DFT results

compound & symmetry & case & theory & remark & result \\
\hline
Mn2PtAg & No. 22 & - & HISS & - & total magnetic moment per atom 2.32 μB/atom \\
Ru4Pt3 & No. 139 & - & HSE06 & - & computed energy band gap 0.00 eV \\
RuPd2NiGe2 & No. 137 & - & r2SCAN & - & cell length a 3.695 angstrom; unit-cell parameter c 12.68 angstrom; crystallographic density D_x 9.935 g/cm3; average nearest-neighbor distance ⟨d_NN⟩ 2.421 angstrom; minimum nearest-neighbour distance 2.414 angstrom \\
Pd5Cu7 & No. 12 & - & optPBE-vdW & - & density of states N(E) averaged over approximately E_F ± 0.4 eV 0.489 states/eV per atom \\
Rb2CdCl2Br2 & No. 139 & neutral vacant Rb site (Va_Rb), 35-atom supercell, referenced to the pure elements & r2SCAN & - & E_f 5.46 eV \\
BeZn3O4 & No. 31 & Cd dopant on a Zn site (Cd_Zn) (site 2 of 2), site fraction 1/12 & GAM & doubtful: it includes the strain energy of another functional's geometry & ΔE_sub 1.11 eV \\
V4N5 & No. 87 & - & PET-MAD-S 1.6 (machine-learned potential) & - & bulk modulus B 270 GPa \\
Y6NiSn2 & No. 189 & neutral vacant Y site (Va_Y) (14-fold site), 27-atom supercell, referenced to the pure elements & PBEsol & - & E_f 2.03 eV \\